Within band alignment in G0W0 (on r2SCAN's bands), the (0001) surface of Mg2HfO4 (space group R-3m) (remark: from the mean of two faces 1.9 eV apart) is found to have an IP (G0W0, most stable surface) of 7.95 eV and a G0W0 electron affinity of the most stable surface of 1.46 eV.
Within DD-r2SCANH with spin-orbit coupling, rock-salt magnesium selenide (space group Fm-3m) is found to have a DD-r2SCANH minimum direct gap minus fundamental gap of 0.94 eV.
TiGa20Y11O48 (space group F222) was studied in PBEsol, where its B0 equals 169 GPa.
Within r2SCAN, Al2PdLi (space group Fm-3m) is found to have a B0 of 115 GPa.